r2SCAN predicts that K2Li2GeO4 (P-1) has a net moment of 0.00 μB/atom. HSE06 predicts that BaSnCl6 (P63/m) has a computed least direct gap of 4.02 eV.